{"compound": "neutral H atom interacting with a neutral Si atom in vacuum", "system": "lowest electronic state found", "method": "scalar-relativistic r2SCAN", "highest occupied orbital energy (0.25 Å apart) [eV]": -6.36, "highest occupied orbital energy (0.3 Å apart) [eV]": -6.33, "highest occupied orbital energy (0.35 Å apart) [eV]": -6.25, "highest occupied orbital energy (0.4 Å apart) [eV]": -6.14, "highest occupied orbital energy (0.45 Å apart) [eV]": -5.99, "highest occupied orbital energy (0.5 Å apart) [eV]": -5.84}
{"compound": "neutral Se atom interacting with a neutral Au atom in vacuum", "system": "lowest electronic state found", "method": "scalar-relativistic r2SCAN", "highest occupied orbital energy (1.4 Å apart) [eV]": -5.20, "highest occupied orbital energy (1.5 Å apart) [eV]": -5.18, "highest occupied orbital energy (1.6 Å apart) [eV]": -5.19, "highest occupied orbital energy (1.8 Å apart) [eV]": -5.27, "highest occupied orbital energy (2 Å apart) [eV]": -5.39, "highest occupied orbital energy (2.2 Å apart) [eV]": -5.50}
{"compound": "neutral Li atom interacting with a neutral Xe atom in vacuum", "system": "lowest electronic state found", "method": "scalar-relativistic r2SCAN", "highest occupied orbital energy (0.8 Å apart) [eV]": -2.35, "highest occupied orbital energy (0.9 Å apart) [eV]": -2.55, "highest occupied orbital energy (1 Å apart) [eV]": -2.76, "highest occupied orbital energy (1.1 Å apart) [eV]": -2.89, "highest occupied orbital energy (1.2 Å apart) [eV]": -2.91, "highest occupied orbital energy (1.3 Å apart) [eV]": -2.86}
{"compound": "neutral Si atom interacting with a neutral Nb atom in vacuum", "system": "lowest electronic state found", "method": "scalar-relativistic r2SCAN", "highest occupied orbital energy (0.5 Å apart) [eV]": -4.19, "highest occupied orbital energy (0.6 Å apart) [eV]": -3.67, "highest occupied orbital energy (0.7 Å apart) [eV]": -3.68, "highest occupied orbital energy (0.8 Å apart) [eV]": -4.01, "highest occupied orbital energy (0.9 Å apart) [eV]": -4.52, "highest occupied orbital energy (1 Å apart) [eV]": -3.36}